DFT results

Formula & Space group & Theory & B_0 [GPa] \\
\hline
Ga₄Pt₄Rb & I4/m & r2SCAN meta-GGA & 91 \\
CdCu₂SiTeSe₃ & Cm & r²SCAN+rVV10 & 66 \\
Ge₃TeSe₂ & P3m1 & r²SCAN+rVV10 & 40 \\
Sc₃SbS & C2/c & r²SCAN+rVV10 & 78 \\
V2AlB6 & P6/mmm & r2SCAN meta-GGA & 237 \\
Y5Ir19P12 & P-62m & r2SCAN meta-GGA & 227 \\
WNbTiBi₅O₁₅ & Cc & r2SCAN meta-GGA & 63 \\
Si₇C & P4̄3m & r2SCAN meta-GGA & 113 \\